First-principles data

Q: What does PBEsol give for ordered In$_2$Te$_{2.5}$S$_{0.5}$ (No. 8)?
A: The cell volume per atom is 34 Å³ per atom.

Task: estimate the GLLB-SC result for CaCdF$_4$ (No. 166).
Answer: calculated E$_g$ 8.1 eV

Q: What does PBE give for a nitrogen atom occupying a carbon lattice site (site 2 of 2) in Zr$_5$Al$_2$C$_3$ (No. 12) (on 1 of 9 sublattice sites) (remark: doubtful: it includes the strain energy of another functional's geometry)?
A: The ΔE$_{sub}$ is -1.9 eV.

Q: What does r²SCAN+D3(BJ) give for an isolated sheet of delta-gallium selenide (layer count 1)?
A: The hole eff. mass (directional harmonic avg.) is 2.929 m_e.

Task: estimate the PBEsol result for a (010)-oriented In$_2$AlP$_3$ surface (No. 44) (18.2-Å-thick slab).
Answer: calculated E$_g$ 1.2 eV

Task: estimate the PBE result for a bismuth atom occupying a germanium lattice site in beta-germanium nitride (on 1 of 12 sublattice sites) (remark: doubtful).
Answer: ΔE$_{sub}$ 4.2 eV

Task: estimate the PBE result for ordered Pb$_2$SnS$_2$Te$_{0.5}$Se$_{0.5}$ (No. 38).
Answer: D$_{calc}$ 6.548 g/cm³, nearest-neighbor distance averaged over all atoms 2.830 Å, a-axis lattice constant 6.038 Å, cell length b 6.043 Å, unit cell dimension c 19.48 Å and average bond length from Te to its 5 closest atoms 3.137 Å

Q: What does r2SCAN give for a (100)-oriented ordered CdS$_{0.5}$Se$_{0.5}$ surface (No. 129) (8.0-Å-thick slab)?
A: The valence band maximum below the vacuum level is 5.6 eV.

Q: What does PBEsol give for a copper atom occupying a nickel lattice site (site 6 of 6) in PtNi$_3$Ge$_2$Si$_2$ (No. 6) (16.7% Cu substitution)?
A: The a-axis lattice constant is 5.269 Å, the cell length b is 3.503 Å, the unit cell dimension c is 11.67 Å, the doped-site bond distance d$_{avg}$, averaged over the 10 nearest neighbours is 2.637 Å and the change in average atomic volume is 1.442 %.

Task: estimate the WC result for Ta$_5$Ge$_3$ (No. 69).
Answer: electronic DOS in a window of about ±0.4 eV centered on the Fermi energy 0.378 states/eV per atom

Task: estimate the PBEsol result for neutral interstitial lithium in WSTe (No. 164) (-2.25% biaxial strain in the (0001) plane of the ordered structure, 24-atom supercell).
Answer: calculated largest energy gap near the Fermi level 0.457 eV and calculated highest occupied to lowest unoccupied eigenvalue gap 0.000 eV

Task: estimate the PBEsol result for Ti$_4$PdPt$_3$Si$_4$ (No. 215).
Answer: cell volume per atom 17 Å³ per atom

Q: What does PBE give for a neutral antimony vacancy in Ga$_3$SbAs$_2$ (No. 156) (24 atoms per supercell, pure elements as reference)?
A: The defect formation enthalpy ΔH$_f$ is 2.2 eV.

Q: What does MACE-MPA-0 (machine-learned potential) give for an indium atom occupying a zinc lattice site in YZnGaO$_4$ (No. 160) (on 1 of 4 sublattice sites)?
A: The ΔE$_{sub}$ is 0.1 eV.

Task: estimate the PBEsol result for HfZr$_2$GeSi$_2$N$_8$ (No. 6) (remark: doubtful: it includes the strain energy of another functional's geometry).
Answer: mixing enthalpy with respect to Pm HfGe$_3$Si$_2$N$_8$ and Pm HfZr$_3$Si$_2$N$_8$ 10.48 meV atom⁻¹

Q: What does MACE-MPA-0 (machine-learned potential) give for a neutral tin vacancy in ordered Sn$_{0.5}$Ge$_{0.5}$Se$_{0.5}$Te$_{0.5}$ (No. 160) (28 atoms per supercell, pure elements as reference)?
A: The defect formation enthalpy ΔH$_f$ is 0.5 eV.

Task: estimate the PBEsol result for a (010)-oriented Bi$_4$PO$_4$Cl surface (No. 12) (3.8-Å-thick slab).
Answer: electron affinity χ 3.4 eV

Q: What does PBEsol give for a fluorine atom occupying an oxygen lattice site (3-fold site) in ordered Sn$_{0.5}$Si$_{0.5}$O$_2$ (No. 65) (on 1 of 16 sublattice sites)?
A: The a-axis lattice constant is 6.460 Å, the cell length b is 6.479 Å, the unit cell dimension c is 2.944 Å, the mean shortest interatomic distance from the doping site is 1.762 Å and the change in average atomic volume is 3.095 %.

Q: What does PBEsol give for a neutral lead-on-tin antisite defect (next to 6 Te) in Sn$_2$PbSeTe$_2$ (No. 156) (24 atoms per supercell)?
A: The average nearest-neighbor outward relaxation at the defect site is 0.043 Å and the largest displacement magnitude among host-lattice atoms is 0.063 Å.

Q: What does PBEsol give for the (11$\bar{2}$0) surface plane of FePd (iron palladium) (No. 166) (8.0-Å-thick slab)?
A: The E$_{surf}$ is 2.0 J m-2.

Task: estimate the MACE-MPA-0 (machine-learned potential) result for a (001)-oriented rock-salt lanthanum antimonide surface (13.1-Å-thick slab).
Answer: E$_{surf}$ 0.5 J m-2

Q: What does PBE give for a (100)-oriented orthorhombic osmium diboride surface (8.6-Å-thick slab)?
A: The work function Φ is 5.1 eV.

Q: What does PBEsol give for a (100)-oriented MnP-type PdSn surface (6.1-Å-thick slab)?
A: The E$_{surf}$ is 1.3 J m-2.

Task: estimate the LDA result for a (11$\bar{2}$0)-oriented ordered Ga$_{0.5}$Al$_{0.5}$P surface (No. 156) (5.7-Å-thick slab).
Answer: E$_{surf}$ 1.0 J m-2